{"compound": "Co3Fe4", "space_group": "Cm", "method": "r²SCAN + SOC", "magnetocrystalline anisotropy K [MJ/m³]": 0.24, "E_MAE [meV per magnetic atom]": 0.017, "anisotropy field [T]": 0.25, "magnetic hardness parameter κ": 0.23, "BH_max limit [kJ/m³]": 436, "magnetization due to electron spin [T]": 2.44}
{"compound": "AuCoMn2", "space_group": "P4/mmm", "method": "r²SCAN + SOC", "magnetocrystalline anisotropy K [MJ/m³]": -10.2, "E_MAE [meV per magnetic atom]": -1.2}